Calculated properties

Task: estimate the rev-vdW-DF2//r2SCAN+rVV10 result for the reaction O-H* + Hf(NO3)4 → O-Hf(NO3)3* + HNO3 on β-Si3N4(0001) with 6.0 × 10¹⁴ cm⁻² OH and 6.0 × 10¹⁴ cm⁻² NH (A = 1.50 nm² per cell) (remark: not checked against measurements; the slab has a lower form).
Answer: energy of the adsorbed products relative to the separated reactants -0.45 eV, reaction energy between isolated reactants and isolated products 0.09 eV, energy of the separated products relative to the separated reactants, with surface annealing -0.04 eV and desorption energy E_des of the gas-phase product 0.54 eV

Q: What does dielectric-dependent range-separated hybrid r2SCAN give for substitutional Al on the Sn site in freestanding 1T-SnSe2 monolayer (remark: the defect holds the carrier little better than the perfect sheet does; a charge is only barely stable; such values missed their lab check)?
A: The (2+/+) thermodynamic transition level above the valence band edge is 0.31 eV, the (2+/+) thermodynamic transition level below the conduction band edge is 2.05 eV and the defect level ε(+2/+1) with respect to the vacuum level is -6.73 eV.

Q: What does HSE06 give for a vacancy–vacancy defect pair (V_O–V_Zn) in InGaZnO4 (space group P2/m) (ordered cation arrangement, at the O site with 2 Ga and 2 Zn nearest neighbours, mean distance 1.99 Å, net magnetization 0 μB in charge state +2 and 1 μB in charge state +1, metastable structure in charge state +2) (remark: may be a broken-symmetry spin state; one charge is never the lowest (negative U); the carrier changes its orbital on the way; such barriers missed their lab check, and real ones can be far lower)?
A: The classical electron capture barrier at charge +2 from the configuration coordinate diagram is 1.11 eV.

Q: What does harmonic transition-state theory on optB88-vdW//rev-vdW-DF2 give for the reaction MoO2Br2* → MoOBr2* + O* on Mo(110) precovered with 10.7 H per nm² (1.12 nm² cell) (remark: the same calculation in rev-vdW-DF2 missed its lab check on clean surfaces' barriers; it may split as it lands; the layer rearranges into a higher form than its reference, and a lower one may exist; may be too fast, as any rise to the separated fragments isn't counted)?
A: The log10 k_fwd (s⁻¹) at 200 °C is 8.1, the log10 k_fwd (s⁻¹) at 300 °C is 8.9 and the log10 k_fwd (s⁻¹) at 400 °C is 9.5.

Q: What does rev-vdW-DF2//r2SCAN+rVV10 give for the reaction Ti(NMe2)3* → Ti(NMe2)2* + NMe2* (further dissociation; following Ti(NMe2)4 → Ti(NMe2)3* + NMe2*; the grafted Ti is bonded to three Ir of the surface) on uncovered Ir(111) surface (A = 1.02 nm² per surface cell) (remark: not checked against measurements)?
A: The E_act is 0.96 eV and the Ea,rev is 0.20 eV.

Q: What does r2SCAN-D4//ωB97X-D3(BJ) give for gaseous TiCpH (name: (cyclopentadienyl)hydridotitanium) (remark: not checked against measurements; a ground state's spin is unsure; more diffuse functions might bind the anion more)?
A: The adiabatic electron affinity EA_ad is 0.50 eV and the anion vertical detachment energy is 0.52 eV.

Q: What does r²SCAN give for an aluminum–copper defect pair (Al_Si–Cu_i) in quartz (SiO2) (space group P3221) (charge 0, C1 symmetry, local vibrational mode: the only one, mostly of atoms other than the defect's Al, in a phonon gap)?
A: The fractional contribution to the kinetic energy of the mode from one oxygen atom located 1.78 Å from the defect aluminum is 0.47, the fractional contribution of a nearby silicon atom to the kinetic energy of the mode (greater of 2 such contributions) is 0.20, the fractional contribution to the kinetic energy of the mode from one oxygen atom located 1.77 Å from the defect aluminum is 0.14 and the modal KE fraction (nearby Si, lower value of 2) is 0.07.

Q: What does HSE06-D3(BJ)//r2SCAN+rVV10 with a ωB97M-V cluster correction give for the etch step (*Si)3Si• + FNO(g) → (*Si)3SiF + NO(g) (the dangling bond taking F from FNO) on H-terminated Si(111) (one H per surface Si atom) (simulation cell of 1.15 nm²) (remark: not checked against measurements; other bonds change too)?
A: The ΔE_rxn with reactants and products at infinite separation is -3.25 eV, the reaction energy from separated reactants to adsorbed products is -3.74 eV and the desorption energy E_des of the volatile product is 0.50 eV.